First-principles data

According to PBE, the rhodium uranium telluride RhUTe (I4/mmm, #139) has an average volume per atom of 23.2 Å³ per atom.
At the r2SCAN level, ordered LiGe₀.₅Si₀.₅ (P4/mmm, #123) shows an average volume per atom of 14.6 Å³ per atom.